First-principles data

According to DFT-r2SCAN, the nearest metal to an H on metal at interstitial H (charge -1) in amorphous InGaZnO4 of low density (5.53 g/cm³) (remark: such values missed their lab check; a learned potential made the glass; most sites include a lasting rearrangement of the glass; most sites probably have a lower form) has an arithmetic mean of the unsigned ⁷¹Ga quadrupole couplings C_Q (eQV_zz/h) at 7 such gallium sites of 21.1 MHz, a ⁷¹Ga QCC magnitude (C_Q), min. of 7 sites where the metal is Ga of 7.6 MHz, a ⁷¹Ga nuclear quadrupole coupling constant C_Q (largest absolute value, 7 sites with Ga in that position) of 34.0 MHz, a 1σ width of the distribution of ⁷¹Ga quadrupolar coupling magnitudes C_Q over 7 sites where that atom is gallium of 9.2 MHz, a size of the quadrupole coupling C_Q of ⁷¹Ga (mean over the 3 sites where it's bonded to 3 O and 1 H) of 29.3 MHz and a size of the quadrupole coupling C_Q of ⁷¹Ga (mean over the 4 sites where it's bonded to 4 O and 1 H) of 14.9 MHz.